formula  method  result
Re dissolved in Cu at 800 K  DFT-r2SCAN  ΔG_seg (bulk → GB) -0.271 eV; E_seg at the most stable site -0.362 eV; volume change per dissolved impurity atom 4.50 Å³
Ca3BiN(100) grown on Sr4P2O(001)  r²SCAN+rVV10  work of separation (WoS) 0.988 J/m²; shortest film–substrate distance 2.36 Å; interface dipole Δ 0.213 eV
TaSi2(10-10) grown on CaZrO3(001)  r²SCAN+rVV10  shortest film–substrate distance 1.74 Å; interface dipole Δ 1.05 eV
KZnF3(100) grown on CdZnTe2(001) [zincblende (100)]  r²SCAN+rVV10  work of separation (WoS) 0.509 J/m²; shortest film–substrate distance 2.13 Å; interface dipole Δ -0.443 eV